1. Ta(NtBu)(NMe2)3 adsorbed on bare Cu(111), coverage 0.67 per nm², intact: rev-vdW-DF2 shortest bond length between an Ta atom of the adsorbate and an Cu atom of the surface 2.89 Å